With r²SCAN on r²SCAN+rVV10 geometries, we obtain for a free-standing (001) film of 8 cation layers cut from polar orthorhombic (Pca21) Hf0.5Zr0.5O2 (polar axis c, Hf and Zr in alternate planes, with 2 H2O taken up on each face and 1 × (H⁺ taken off on the positive face and H⁺ added on the negative face) per 26 Å² cell) (remark: not checked against measurements) a surface energy (mean of both faces, relative to the crystal and free H2O at 0 K) of -0.23 J/m2, an energy relative to the bulk monoclinic (P21/c) phase and free H2O at 0 K of 7.8 meV per cation and an energy of the crystal that it was cut from relative to the bulk monoclinic (P21/c) phase of 55.3 meV per cation. Calculations on a free-standing (001) slab of monoclinic (P21/c) HfO2 with 6 cation layers (each face with 2 extra O in peroxide form per 26 Å² surface cell) with r²SCAN on r²SCAN+rVV10 geometries (remark: not checked against measurements) yield a surface energy (mean of both faces, relative to the crystal and free O2 at 0 K) of 2.17 J/m2, an energy relative to the bulk monoclinic (P21/c) phase and free O2 at 0 K of 594.4 meV per cation, an energy change from the bare film (per O added as a peroxide, taking up O2, negative if favorable) of 0.329 eV and a magnitude of the difference between its faces' vacuum levels of 0.00 eV. With LDA on r²SCAN+rVV10 geometries, we obtain for a freestanding (111)-oriented film of cubic ZrO2 (P-43m, 3 cation layers thick) (adsorbates: none, symmetry: constrained) (remark: not checked against measurements; keeps its phase only while its symmetry is held) a surface energy (mean of both faces) of 1.37 J/m2, an energy relative to the bulk monoclinic (P21/c) phase of 706.4 meV per cation and a magnitude of the difference between its faces' vacuum levels of 0.05 eV.